Calculated properties

Compound  Case  Method  Remark  Nuclear quadrupole coupling constant C_Q of ¹⁷O [MHz]
amorphous phase of InGaZnO4 (3 K/ps quench)  O atom (bonded to 1 In, 1 Ga and 2 Zn; 2.74 Å from the defect) at interstitial H (charge -1; as H on metal; nearest metals Ga at 1.6 Å, In at 2.1 Å, Zn at 2.6 Å, Zn at 3.2 Å and Zn at 3.3 Å)  HSE06 on r2SCAN geometries  such values missed their lab check; a learned potential made the glass; usually not the lowest form at this charge; includes a lasting rearrangement of the glass  -2.10